Calculated properties

Compound & Symmetry & System & Functional & Remark & Specific surface energy [J/m²] \\
\hline
GaVC2 & #156 & (11-20)-oriented surface, 8.4 Å thick & PBEsol & - & 1.52 \\
C49-TiSi2 & - & (001)-oriented surface, 7.1 Å thick & rVV10 & doubtful: it includes the strain energy of another functional's geometry & 1.68 \\
KYS2 & R-3m & (11-20) surface, 6.1 Å film & r2SCAN+D3(BJ) & - & 0.98 \\
Ir2Pd2GeSi & #156 & (11-20)-oriented surface, 8.2 Å thick & PBE & - & 1.44 \\
GeSiO4 & #113 & (100)-oriented surface, 4.3 Å thick & PBEsol & - & 1.08 \\
RuGeO4 & Cmmm & (010) surface, 12.7 Å film & PBE & doubtful: it includes the strain energy of another functional's geometry & 1.19 \\
Cs2GeCl6 & #225 & (111)-oriented surface, 17.7 Å thick & PW91 & doubtful: it includes the strain energy of another functional's geometry & 0.04 \\
NiAu & #12 & (001)-oriented surface, 8.6 Å thick & CHGNet 0.3.0 (machine-learned potential) & - & 0.82 \\